Simulation summary

GeMg₃N₃ (R3̄, no. 148); hybrid DFT (HSE06); energy of formation: -0.56 eV/atom
Mo₂Si₂TiZr (I4mm, no. 107); hybrid DFT (HSE06); energy of formation: -0.61 eV/atom
GaCuOS (R-3m); optB88-vdW (remark: doubtful: it includes the strain energy of another functional's geometry); energy of formation: -0.85 eV/atom
GaPtRhZn (Pmmm, no. 47); PET-MAD-S 1.6 (machine-learned potential); energy of formation: -0.66 eV/atom
O₆PdSr₂Zr (Fm3̄m, no. 225); DFT (r2SCAN); energy of formation: -2.62 eV/atom
TiSi (titanium monosilicide) (P6₃/mmc, no. 194); vdW-DF-C09; energy of formation: -0.58 eV/atom; vs measured: TiSi (orthorhombic, Pnma): formation enthalpy -39.2 kcal/mol
Cu₃Ir (P6₃/mmc, no. 194); hybrid DFT (HSE06); energy of formation: 0.19 eV/atom
Os₃RuSe₈ (R3̄, no. 148); mBEEF (remark: doubtful: it includes the strain energy of another functional's geometry); energy of formation: -0.15 eV/atom
Au₂SrZr (P4/mmm, no. 123); MS0; energy of formation: -0.67 eV/atom
Ca₂CdH₆ (Fm3̄m, no. 225); TM; energy of formation: -0.22 eV/atom
C₄HfSi₃ (Amm2, no. 38); PET-OMAD-S (machine-learned potential); energy of formation: -0.04 eV/atom
AsSc₂Te (R3̄m, no. 166); PET-MAD-S 1.6 (machine-learned potential); energy of formation: -1.52 eV/atom
Ni₃SbSn₂ (P6/mmm, no. 191); N12; energy of formation: -0.36 eV/atom
Cd₂P₃SbSi₂ (C2, no. 5); hybrid DFT (HSE06); energy of formation: -0.17 eV/atom
Cd₃S₂Se (P6₃mc, no. 186); DFT-PBEsol; energy of formation: -0.61 eV/atom
As₂CaK₂Mg (P4̄m2, no. 115); r2SCAN+rVV10; energy of formation: -0.92 eV/atom